Relaxed structures from a DFT study of Si on Ga's site at the P core of the 30° Shockley partial in GaP (F-43m)

They can include metastable forms and reference structures, such as a clean host or a free molecule. Learned potentials proposed many of the starting structures, and made any amorphous part.

The defect in the dipole's cell (Ga287P288Si, charge -1), relaxed in r2SCAN:
576
Lattice="20.6184 -18.908 0.9328 19.5518 18.908 -0.8187 0 0 15.4207" pbc="T T T"
P 12.015 9.032 -0.347
Ga 27.625 9.856 -0.27
P 16.529 5.89 -0.18
Ga 25.443 6.683 -0.196
P 18.743 9.034 -0.158
P 25.416 9.041 -0.198
Ga 14.258 9.817 -0.227
Ga 20.972 9.822 -0.15
P 14.287 12.184 -0.2
Ga 16.588 3.531 -0.115
Ga 23.288 3.534 -0.096
P 23.226 5.893 -0.147
Ga 18.762 6.674 -0.146
P 20.982 12.183 -0.115
Ga 16.53 12.967 -0.127
Ga 23.208 12.977 -0.139
P 23.248 15.336 -0.065
P 16.594 15.328 -0.043
Ga 18.838 16.131 -0.017
Ga 14.529 0.384 0.093
Ga 25.828 -2.747 0.224
P 12.309 -0.397 0.159
Ga 12.427 -2.775 0.294
P 30.427 -3.452 0.385
Ga 10.296 -5.953 0.49
Ga 30.409 -5.84 0.476
P 10.263 -3.625 0.498
P 8.071 -6.711 0.583
Ga 5.916 -2.759 0.694
Ga 32.695 -2.704 0.824
P 6.04 -0.394 0.821
Ga 3.86 0.403 0.932
P 39.639 -0.408 1.058
Ga 37.438 0.395 1.117
P 32.867 -0.357 1.228
P 4.067 2.768 1.154
Ga 6.328 3.546 1.21
P 6.383 5.91 1.31
Ga 33.164 3.603 1.44
P 33.2 5.952 1.476
Ga 8.64 6.65 1.487
P 10.963 2.584 1.633
P 30.952 2.887 1.607
Ga 28.759 6.736 1.61
P 28.744 9.081 1.633
Ga 10.894 9.853 1.553
Ga 13.206 3.475 1.736
P 13.142 5.85 1.655
P 26.56 5.905 1.722
Ga 15.385 6.655 1.733
P 15.379 9.023 1.713
Ga 24.308 9.827 1.739
P 17.728 2.747 1.832
P 24.406 2.748 1.835
Ga 19.95 3.533 1.843
Ga 26.615 3.542 1.773
P 19.887 5.891 1.788
Ga 22.112 6.677 1.781
P 22.086 9.036 1.773
Ga 17.617 9.813 1.766
P 17.637 12.177 1.802
P 24.309 12.184 1.774
Ga 19.871 12.969 1.821
P 28.887 -0.392 1.878
Ga 24.535 0.389 1.931
P 19.924 15.331 1.902
Ga 22.156 16.136 1.883
P 15.68 -0.407 2.002
P 22.324 -0.403 1.965
Si 11.124 0.303 2.014
Ga 17.878 0.391 1.969
P 18.01 -16.143 2.12
Ga 20.235 -15.346 2.088
P 20.234 -3.544 2.099
Ga 15.773 -2.765 2.122
Ga 22.457 -2.76 2.103
P 20.296 -12.984 2.162
Ga 15.863 -12.18 2.22
Ga 22.528 -12.198 2.171
P 15.867 -9.824 2.242
P 22.55 -9.835 2.198
Ga 24.786 -9.053 2.24
Ga 18.088 -9.044 2.2
P 18.067 -6.685 2.182
P 24.778 -6.69 2.215
Ga 20.29 -5.903 2.167
P 13.567 -3.56 2.201
P 26.974 -3.538 2.193
Ga 29.205 -2.711 2.235
Ga 30.939 0.628 2.238
Ga 13.611 -5.918 2.258
Ga 27.015 -5.901 2.284
P 29.281 -9.873 2.384
Ga 11.42 -9.069 2.365
P 11.407 -6.725 2.395
P 31.534 -6.672 2.439
Ga 6.974 -5.926 2.529
Ga 9.206 -2.788 2.457
Ga 33.786 -5.915 2.649
P 6.993 -3.575 2.592
P 33.839 -3.552 2.733
Ga 7.214 0.389 2.741
Ga 36.106 -2.78 2.825
P 2.744 -0.402 2.845
Ga 0.545 0.401 2.904
P 9.322 -0.517 3.036
P 36.336 -0.42 3.026
Ga 34.144 0.36 3.125
P 7.455 2.733 3.144
P 34.247 2.752 3.325
P 9.773 5.808 3.44
Ga 32.098 6.722 3.423
Ga 9.741 3.406 3.476
Ga 29.886 3.698 3.546
P 29.858 6.021 3.538
P 12.013 9.031 3.506
Ga 12.005 6.648 3.554
Ga 14.255 9.819 3.628
Ga 27.633 9.836 3.581
P 14.369 2.73 3.7
P 27.727 2.758 3.694
Ga 16.596 3.531 3.742
P 16.53 5.889 3.676
P 23.23 5.892 3.706
Ga 18.762 6.673 3.708
Ga 25.447 6.684 3.655
P 18.741 9.033 3.696
P 25.418 9.04 3.655
Ga 20.971 9.821 3.704
P 14.278 12.189 3.656
P 20.98 12.181 3.738
Ga 16.521 12.968 3.731
Ga 23.206 12.974 3.714
Ga 27.802 0.374 3.822
P 21.076 2.745 3.78
Ga 23.29 3.532 3.757
P 16.576 15.33 3.821
P 23.247 15.336 3.789
Ga 18.817 16.131 3.841
P 12.322 -0.386 3.925
P 19.008 -0.402 3.899
P 25.606 -0.405 3.898
Ga 14.547 0.379 3.902
Ga 21.212 0.387 3.884
P 21.332 -16.138 4.009
Ga 23.572 -15.343 4.018
P 16.903 -3.55 4.047
Ga 19.114 -2.759 4.017
Ga 16.903 -15.349 4.064
P 16.961 -12.984 4.132
P 23.639 -12.98 4.101
Ga 19.183 -12.196 4.098
P 19.199 -9.833 4.125
Ga 21.427 -9.049 4.123
P 21.411 -6.688 4.103
Ga 16.954 -5.907 4.112
Ga 23.642 -5.908 4.127
P 23.588 -3.549 4.054
Ga 12.437 -2.779 4.117
Ga 25.817 -2.756 4.087
Ga 25.883 -12.201 4.163
P 25.914 -9.832 4.183
Ga 14.758 -9.049 4.182
P 14.74 -6.696 4.17
P 28.172 -6.671 4.237
P 30.44 -3.448 4.235
P 12.546 -9.845 4.265
Ga 28.161 -9.052 4.285
Ga 10.298 -5.962 4.348
Ga 30.413 -5.837 4.328
P 8.074 -6.724 4.435
P 10.265 -3.619 4.376
Ga 5.92 -2.769 4.548
Ga 32.731 -2.735 4.666
P 6.073 -0.4 4.676
Ga 31.007 0.625 4.72
Ga 3.874 0.402 4.78
P 39.583 -0.406 4.925
Ga 37.382 0.397 4.997
P 4.068 2.767 5.009
P 33.056 -0.414 5.072
Ga 6.328 3.541 5.067
P 6.384 5.906 5.165
Ga 33.185 3.607 5.275
P 33.208 5.954 5.332
Ga 8.643 6.645 5.333
P 30.987 2.87 5.424
Ga 10.893 9.854 5.406
P 10.934 2.661 5.479
P 13.148 5.863 5.508
Ga 28.755 6.737 5.492
P 28.745 9.077 5.498
Ga 13.186 3.489 5.585
Ga 26.607 3.544 5.61
P 19.887 5.889 5.642
P 26.555 5.905 5.578
Ga 15.389 6.661 5.587
Ga 22.111 6.671 5.634
P 15.381 9.027 5.566
P 22.08 9.029 5.627
Ga 17.619 9.813 5.62
Ga 24.301 9.811 5.593
P 24.293 12.165 5.629
P 29.063 -0.342 5.725
P 17.735 2.746 5.686
P 24.4 2.747 5.692
Ga 19.955 3.531 5.698
P 17.637 12.175 5.654
Ga 19.869 12.967 5.673
Ga 22.143 16.135 5.73
P 15.694 -0.409 5.825
P 22.305 -0.406 5.837
Ga 17.89 0.39 5.807
Ga 24.506 0.387 5.812
P 19.917 15.328 5.75
Ga 20.222 -15.343 5.946
Ga 11.137 0.329 5.908
P 17.994 -16.141 5.98
P 20.29 -12.98 6.019
Ga 22.522 -12.191 6.029
P 18.068 -6.686 6.044
Ga 20.289 -5.904 6.026
P 13.586 -3.56 6.03
P 20.232 -3.545 5.961
P 26.995 -3.52 6.046
Ga 15.789 -2.767 5.967
Ga 22.453 -2.762 5.963
Ga 15.868 -12.179 6.075
P 15.87 -9.824 6.103
P 22.548 -9.828 6.055
Ga 18.089 -9.043 6.058
Ga 24.786 -9.046 6.099
P 24.784 -6.681 6.071
Ga 13.622 -5.923 6.099
Ga 27.024 -5.887 6.137
Ga 29.233 -2.679 6.083
P 29.281 -9.877 6.234
Ga 11.431 -9.103 6.209
P 11.431 -6.769 6.222
P 31.53 -6.671 6.294
Ga 6.957 -5.966 6.38
Ga 9.172 -2.908 6.363
Ga 33.781 -5.913 6.513
P 6.952 -3.621 6.454
P 33.825 -3.548 6.611
Ga 36.087 -2.768 6.691
P 2.723 -0.401 6.675
Ga 0.534 0.404 6.737
Ga 7.062 0.395 6.674
P 36.265 -0.403 6.921
P 9.145 -0.61 7.017
Ga 34.056 0.421 7.046
P 7.453 2.729 7.006
P 34.233 2.786 7.194
Ga 9.751 3.447 7.329
P 9.764 5.836 7.303
Ga 32.094 6.715 7.284
Ga 29.892 3.592 7.383
P 29.874 5.949 7.387
Ga 12.006 6.658 7.406
P 12.014 9.038 7.359
Ga 27.624 9.833 7.437
P 14.372 2.735 7.543
P 27.708 2.772 7.541
P 16.533 5.893 7.529
Ga 25.442 6.675 7.514
P 25.413 9.031 7.511
Ga 14.259 9.819 7.482
P 14.285 12.186 7.509
Ga 27.878 0.419 7.618
P 21.073 2.743 7.639
Ga 16.596 3.535 7.591
Ga 23.289 3.532 7.616
P 23.224 5.889 7.564
Ga 18.765 6.674 7.563
P 18.74 9.033 7.552
Ga 20.969 9.817 7.559
P 20.971 12.176 7.594
Ga 16.527 12.967 7.583
Ga 23.194 12.962 7.568
P 23.213 15.321 7.64
P 25.663 -0.394 7.728
Ga 14.613 0.387 7.74
P 16.586 15.328 7.668
Ga 18.826 16.131 7.695
P 12.454 -0.446 7.759
P 18.98 -0.401 7.766
Ga 21.188 0.385 7.75
P 21.329 -16.137 7.86
Ga 16.9 -15.343 7.928
Ga 23.569 -15.339 7.87
P 16.893 -3.546 7.909
P 23.595 -3.542 7.909
Ga 19.106 -2.758 7.877
Ga 25.826 -2.748 7.936
P 16.959 -12.978 7.992
P 23.638 -12.978 7.954
Ga 19.182 -12.193 7.957
Ga 25.884 -12.205 8.019
P 19.2 -9.83 7.984
P 25.914 -9.836 8.038
Ga 14.75 -9.049 8.04
Ga 21.428 -9.046 7.981
P 14.73 -6.691 8.03
P 21.414 -6.685 7.961
Ga 16.947 -5.905 7.971
Ga 23.646 -5.902 7.983
Ga 12.491 -2.807 7.971
P 12.537 -9.844 8.134
Ga 28.16 -9.055 8.137
P 28.169 -6.674 8.092
P 30.426 -3.451 8.095
Ga 10.322 -6.063 8.17
Ga 30.409 -5.839 8.185
P 10.348 -3.75 8.168
P 8.072 -6.736 8.285
Ga 5.871 -2.789 8.4
Ga 32.695 -2.703 8.535
P 5.903 -0.412 8.537
Ga 3.754 0.421 8.644
P 39.617 -0.408 8.776
Ga 37.423 0.396 8.831
P 32.87 -0.357 8.939
P 4.054 2.772 8.865
Ga 6.33 3.534 8.928
P 6.383 5.901 9.024
Ga 33.165 3.603 9.157
P 33.201 5.952 9.198
Ga 8.637 6.659 9.195
P 9.207 -0.61 9.299
P 10.984 2.692 9.311
P 30.952 2.887 9.32
Ga 28.759 6.733 9.322
P 28.744 9.077 9.345
Ga 10.894 9.856 9.262
Ga 13.211 3.525 9.429
P 13.162 5.889 9.359
P 26.559 5.903 9.434
Ga 15.4 6.675 9.442
P 15.386 9.038 9.423
Ga 24.304 9.817 9.448
P 17.726 2.747 9.542
P 24.405 2.747 9.548
Ga 26.615 3.541 9.486
P 19.886 5.89 9.498
Ga 22.11 6.673 9.491
P 22.082 9.032 9.483
Ga 17.623 9.82 9.477
P 17.638 12.181 9.513
P 24.299 12.172 9.478
Ga 19.87 12.969 9.533
P 28.888 -0.392 9.59
Ga 11.308 0.36 9.632
Ga 24.532 0.388 9.646
Ga 19.948 3.531 9.554
P 19.916 15.33 9.612
Ga 22.144 16.131 9.596
P 15.663 -0.401 9.716
P 22.318 -0.402 9.685
Ga 17.866 0.391 9.685
P 18.003 -16.142 9.832
Ga 20.226 -15.343 9.801
P 20.231 -3.542 9.818
Ga 15.778 -2.76 9.833
Ga 22.455 -2.759 9.818
P 20.293 -12.981 9.875
Ga 15.862 -12.177 9.935
Ga 22.524 -12.194 9.886
P 22.548 -9.832 9.911
Ga 18.086 -9.041 9.915
P 18.065 -6.683 9.901
P 24.778 -6.688 9.927
Ga 20.288 -5.901 9.882
P 13.578 -3.563 9.915
P 26.974 -3.539 9.905
Ga 29.206 -2.712 9.946
P 15.865 -9.82 9.961
Ga 24.785 -9.051 9.954
Ga 13.614 -5.919 9.967
Ga 27.016 -5.902 9.995
Ga 9.199 -2.892 10.018
Ga 30.941 0.628 9.951
P 29.279 -9.867 10.092
Ga 11.423 -9.08 10.084
P 11.413 -6.737 10.112
P 31.534 -6.67 10.148
Ga 6.964 -5.953 10.227
P 6.977 -3.605 10.276
Ga 7.211 0.376 10.346
Ga 33.786 -5.913 10.36
P 33.839 -3.551 10.445
Ga 36.105 -2.779 10.539
P 2.708 -0.407 10.567
Ga 0.52 0.403 10.624
P 36.335 -0.42 10.746
Ga 34.144 0.359 10.841
P 7.502 2.704 10.84
P 34.247 2.75 11.04
Ga 32.095 6.734 11.144
Ga 9.781 3.451 11.166
P 9.774 5.84 11.151
P 12.017 9.043 11.216
Ga 29.886 3.701 11.259
P 29.857 6.025 11.253
Ga 12.013 6.663 11.262
Ga 14.259 9.827 11.339
Ga 27.634 9.845 11.291
P 14.357 2.745 11.399
P 27.728 2.759 11.406
Ga 16.588 3.532 11.449
P 16.531 5.892 11.385
P 23.229 5.892 11.418
Ga 18.763 6.674 11.419
Ga 25.447 6.687 11.367
P 18.744 9.034 11.407
P 25.419 9.044 11.366
Ga 20.973 9.822 11.415
P 14.281 12.195 11.368
P 20.984 12.182 11.448
Ga 16.525 12.971 11.444
Ga 23.21 12.975 11.424
Ga 27.803 0.375 11.533
P 21.071 2.745 11.493
Ga 23.287 3.532 11.469
P 16.58 15.332 11.534
P 23.258 15.336 11.49
P 18.981 -0.398 11.625
P 25.607 -0.405 11.609
Ga 14.497 0.391 11.61
Ga 21.194 0.387 11.602
Ga 18.822 16.131 11.557
P 21.327 -16.137 11.72
Ga 23.569 -15.342 11.733
Ga 19.103 -2.756 11.735
P 12.287 -0.414 11.658
Ga 16.901 -15.348 11.778
P 16.961 -12.983 11.845
P 23.639 -12.979 11.813
Ga 19.183 -12.195 11.812
P 19.199 -9.832 11.838
Ga 21.427 -9.048 11.835
P 21.412 -6.688 11.816
Ga 16.945 -5.899 11.829
Ga 23.643 -5.907 11.839
P 16.889 -3.541 11.769
P 23.588 -3.548 11.766
Ga 12.434 -2.769 11.822
Ga 25.818 -2.756 11.799
Ga 25.885 -12.203 11.875
P 25.915 -9.834 11.893
Ga 14.752 -9.036 11.901
P 14.727 -6.68 11.895
P 28.173 -6.673 11.949
P 30.441 -3.449 11.946
P 12.54 -9.829 11.994
Ga 28.162 -9.054 11.998
Ga 10.272 -5.9 12.023
Ga 30.414 -5.838 12.04
P 10.232 -3.532 12.02
P 8.068 -6.712 12.141
Ga 5.935 -2.776 12.25
P 6.138 -0.412 12.324
Ga 32.731 -2.736 12.379
Ga 3.92 0.394 12.45
Ga 31.008 0.625 12.432
P 39.588 -0.408 12.653
Ga 37.386 0.396 12.718
P 4.084 2.759 12.707
P 33.055 -0.416 12.786
Ga 6.348 3.521 12.766
P 6.393 5.893 12.867
Ga 33.184 3.609 12.988
P 33.208 5.956 13.045
P 30.987 2.871 13.136
Ga 8.646 6.643 13.054
Ga 10.894 9.853 13.12
P 10.962 2.699 13.167
P 13.158 5.883 13.219
Ga 28.755 6.75 13.203
P 28.741 9.094 13.212
Ga 13.195 3.517 13.29
Ga 26.607 3.549 13.321
P 26.557 5.911 13.289
Ga 15.396 6.673 13.297
Ga 22.11 6.674 13.345
P 15.387 9.036 13.277
P 22.083 9.033 13.339
Ga 17.625 9.819 13.331
Ga 24.305 9.822 13.305
P 24.303 12.177 13.339
P 29.064 -0.342 13.435
P 17.722 2.747 13.397
P 24.4 2.749 13.402
Ga 19.946 3.529 13.409
P 19.885 5.889 13.354
P 17.646 12.18 13.365
Ga 19.879 12.973 13.385
Ga 22.172 16.139 13.442
P 22.303 -0.405 13.545
Ga 17.836 0.39 13.531
Ga 24.505 0.389 13.521
P 19.938 15.334 13.461
P 15.616 -0.397 13.564
Ga 11.09 0.362 13.55
P 17.997 -16.142 13.691
Ga 20.225 -15.345 13.66
P 20.292 -12.982 13.731
Ga 22.524 -12.193 13.741
Ga 20.287 -5.903 13.736
P 20.229 -3.544 13.672
Ga 15.755 -2.754 13.684
Ga 22.451 -2.761 13.674
Ga 15.868 -12.176 13.787
P 15.868 -9.82 13.814
P 22.551 -9.83 13.765
Ga 18.088 -9.041 13.77
Ga 24.788 -9.046 13.808
P 18.065 -6.684 13.754
P 24.786 -6.681 13.78
Ga 13.597 -5.893 13.823
Ga 27.026 -5.888 13.849
P 13.543 -3.53 13.767
P 26.996 -3.521 13.757
Ga 29.234 -2.679 13.794
Ga 11.412 -9.041 13.923
P 11.388 -6.687 13.937
P 29.283 -9.878 13.952
P 31.532 -6.672 14.007
Ga 9.17 -2.762 14.027
Ga 6.966 -5.935 14.093
Ga 33.782 -5.913 14.226
P 6.979 -3.593 14.159
P 33.827 -3.549 14.323
Ga 7.194 0.378 14.321
Ga 36.09 -2.768 14.404
P 2.791 -0.399 14.379
Ga 0.583 0.398 14.447
P 9.257 -0.53 14.566
P 36.266 -0.404 14.636
P 7.451 2.725 14.714
Ga 34.057 0.419 14.758
P 34.235 2.784 14.903
Ga 9.734 3.412 15.014
P 9.771 5.813 15.025
Ga 32.089 6.73 14.988
Ga 29.892 3.596 15.092
P 29.873 5.954 15.096
Ga 12.005 6.649 15.121
Ga 27.878 0.421 15.326
P 14.36 2.733 15.255
P 21.072 2.744 15.348
P 27.709 2.775 15.25
P 25.665 -0.393 15.435
P 18.974 -0.401 15.467
Ga 21.184 0.386 15.454
P 21.343 -16.14 15.568
Ga 16.902 -15.345 15.638
Ga 23.585 -15.35 15.577
P 16.882 -3.544 15.614
P 23.597 -3.543 15.617
Ga 19.098 -2.758 15.585
P 16.961 -12.981 15.7
P 23.645 -12.985 15.661
Ga 19.184 -12.194 15.667
Ga 25.889 -12.209 15.721
P 19.202 -9.832 15.691
P 25.916 -9.838 15.744
Ga 14.747 -9.042 15.748
Ga 21.429 -9.047 15.69
P 14.721 -6.684 15.737
P 21.416 -6.686 15.669
Ga 16.94 -5.902 15.678
Ga 23.647 -5.903 15.692
P 12.528 -9.824 15.833
P 28.17 -6.675 15.804
Ga 28.161 -9.056 15.851
